{"compound": "RuNi6Zn", "space_group": "#123", "system": "neutral Ni vacancy (next to 8 Ni and 4 Zn), supercell size: 32 atoms, reference: pure elements", "method": "PBEsol", "remark": "doubtful: the cells may be in different spin or electronic states, so their differences needn't come from the stated change", "E_form [eV]": 1.36}
{"compound": "ZrSnS2Te2", "space_group": "P-3m1", "system": "neutral S vacancy, 24-atom cell, from the pure elements", "method": "PET-OMat-S (machine-learned potential)", "remark": "doubtful: it includes the strain energy of another functional's geometry", "E_form [eV]": 3.12}
{"compound": "InGa5P6", "space_group": "#25", "system": "neutral antisite In on the Ga sublattice (site 2 of 3), supercell size: 24 atoms, reference: pure elements", "method": "PBEsol", "E_form [eV]": 0.55}
{"compound": "La2Rh3Au", "space_group": "#166", "system": "neutral Au vacancy, supercell size: 24 atoms, reference: pure elements", "method": "HSE06", "remark": "doubtful: it includes the strain energy of another functional's geometry", "E_form [eV]": 2.44}